Simulation summary

[r²SCAN] TlVTe3 (C2221): theoretical electronic band gap = 0.00 eV
[GGA-PBEsol] Al3As2Sb (P3m1), +1% (0001) biaxial strain (remark: without LO-TO splitting): highest-frequency Γ mode without LO–TO splitting = 363 cm⁻¹
[GGA-PBEsol] InHBr (C2/m) (remark: doubtful): softest optical mode frequency at q = 0 (negative if unstable) = -76.25 cm⁻¹
[GGA-PBEsol] Zr4CN3 (P-3m1): intrinsic resistivity at 300 K = 19.1 μΩ·cm
[r²SCAN] K2PbSb2 (Ibam): cell parameter a = 7.575 angstrom, unit cell dimension b = 14.48 angstrom, lattice constant c = 7.649 angstrom, density = 4.186 g/cc, mean NN distance = 3.194 angstrom, average bond length from Sb to its 2 closest atoms = 2.931 angstrom
[DFT-LDA] dimagnesium tricarbide (Mg2C3) (C2/m), -1.5% (100) biaxial strain: softest optical mode frequency at q = 0 (negative if unstable) = 246.4 cm⁻¹
[r²SCAN+rVV10] Ge9Sn5 (R3m) (remark: doubtful: it includes the strain energy of another functional's geometry): E_form = 0.05 eV atom⁻¹
[HSE] kesterite copper zinc tin selenide, external pressure of 4.5 GPa: theoretical electronic band gap = 0.94 eV; vs lab value: Cu2ZnSnSe4 (I-4) at ambient pressure: band gap = 0.96 eV (300 K, direct, optical absorption)
[GGA-PBEsol] Ge3SiSn4 (Cm), uniaxial [001] strain of -0.5%: V/N = 28.1 A^3/atom
[PET-MAD-S 1.6 (machine-learned potential)] AsB3PSb (Imm2) (remark: without LO-TO splitting): highest-frequency Γ mode without LO–TO splitting = 741 cm⁻¹
[SCAN] Cu3Au-type Cu3Pt, external pressure of 3 GPa: V/N = 12.1 A^3/atom
[GGA-PBEsol] Al2Sc (P6/mmm): softest optical mode frequency at q = 0 (negative if unstable) = 135.4 cm⁻¹
[GGA-PBEsol] NbSbP2O10 (P4mm): theoretical electronic band gap = 1.37 eV
[RPA@r²SCAN] ScRhCd4 (F-43m): E_form = -0.12 eV atom⁻¹
[GGA-PBEsol] Al4N3P (P3m1) (remark: doubtful): intrinsic resistivity at 300 K = 49.4 μΩ·cm
[HSE] Ni2O4Pd (Cmmm) (remark: not the ground state): theoretical electronic band gap = 2.47 eV
[PET-MAD-S 1.6 (machine-learned potential)] Cd5S2Se3 (Imm2): V/N = 27.4 A^3/atom
[PET-OMat-S (machine-learned potential)] Ti5Ir (P4/mmm): elastic stiffness constant C44 = 75.67 GPa, ν (Hill average) = 0.316, polycrystalline P-wave velocity = 5.165 km/s, polycrystalline shear wave velocity = 2.678 km/s, Θ_D (elastic) = 350.4 K
[rVV10] O8SeTe3 (Pm): hole effective mass (harmonic mean over directions) = 1.738 m_0, maximum phonon frequency at Γ (simulation cell) = 784.8 cm⁻¹
[MACE-MPA-0 (machine-learned potential)] Ba2GaO6Ru (Fm-3m) (remark: not the ground state): shear modulus (VRH average) = 68.38 GPa, modulus of elasticity (Hill average) = 176.1 GPa, elastic stiffness constant C11 = 201.8 GPa, elastic stiffness constant C12 = 106.6 GPa, elastic stiffness constant C44 = 87.21 GPa, ν (Hill average) = 0.288
[GGA-PBEsol] MoPt2 (I4/mmm) (remark: without LO-TO splitting): highest-frequency Γ mode without LO–TO splitting = 173 cm⁻¹
[GGA-PBEsol] Br6Cs2InSc (R-3): E_form = -1.71 eV atom⁻¹
[DFT-LDA] In2GeS (R-3m): density of states within about 0.2 eV of the Fermi energy = 0.403 states/eV per atom, average Fermi velocity = 8.541 10⁵ m/s
[PET-MAD-S 1.6 (machine-learned potential)] AlAsIn3Sb3 (Amm2): V/N = 31.9 A^3/atom
[HSEsol] BaIn3Mg (I4mm): V/N = 28.5 A^3/atom
[HSE] Au2TaZr5 (P-4m2): density of states within about 0.2 eV of the Fermi energy = 0.576 states/eV per atom, shear modulus (VRH average) = 75.37 GPa, modulus of elasticity (Hill average) = 191.4 GPa, elastic stiffness constant C11 = 264.8 GPa, elastic stiffness constant C12 = 69.40 GPa, elastic stiffness constant C13 = 73.94 GPa
[DD-RSH-CAM] germanium disulphide-II: theoretical lowest direct bandgap = 4.343 eV
[r²SCAN] LuScCu4O8 (I-4): density = 7.024 g/cc, mean NN distance = 1.921 angstrom, cell parameter a = 5.497 angstrom, lattice constant c = 9.421 angstrom, average bond length from Sc to its 8 closest atoms = 2.257 angstrom, average bond length from Lu to its 8 closest atoms = 2.324 angstrom
[DFT-LDA] Cs4TlI4Cl (I4), -1.6% uniaxial strain along [100]: theoretical lowest direct bandgap = 3.522 eV
[SCAN+rVV10] MoO12Tl6 (R-3) (remark: doubtful: it includes the strain energy of another functional's geometry): E_form = -1.09 eV atom⁻¹
[r²SCAN] Ba4BiO10P3 (P1) (remark: doubtful: this method may have relaxed the cell to another structure than the given one): hole effective mass (harmonic mean over directions) = 5.780 m_0
[PET-OMat-S (machine-learned potential)] Ta5Cr (C2/m), +2% uniaxial strain along [001]: softest optical mode frequency at q = 0 (negative if unstable) = 88.53 cm⁻¹